crystal; method; remark; surface migration energy by the hopping mechanism, easiest direction [eV]
a single Cu adatom on Zr(0001); RPBE; "the same calculation in r2SCAN+rVV10 missed its lab check on barriers; the program warned about an electronic state; the slab's magnetism may be an artefact"; 0.065